Computed values

TASK predicts that H_i in the interfacial region of GeO2 on Ge(001) (0.3 Å into the amorphous GeO2 from interface 1, bonded to 1 O at charge +1, bonded to 1 Ge at charge -1) (remark: one site in one model; includes a wider rearrangement of the stack; the H stays a proton, with its electrons on the stack's own atoms; not converged with the cell's size; the same calculation in HSE06 missed its lab check) has a U_eff = E(q+1) + E(q−1) − 2E(q) at q = 0 of -2.57 eV.